Simulation summary

Compound	Theory	Remark	Work function of the metal surface exposed by separating the interface [eV]	Unrelaxed W_sep [J/m2]
Co₃Ga/a-HfO₂	r2SCAN	a learned potential made the glass	4.317	1.301